First-principles data

DFT (PBEsol) predicts that ordered In0.25Ga0.75P0.5Sb0.5 (space group P3m1) (cell parameters taken from InAl3P2Sb2) has a wavenumber of the lowest-lying optical phonon at the Brillouin zone centre (negative if imaginary) of 36.92 cm^-1.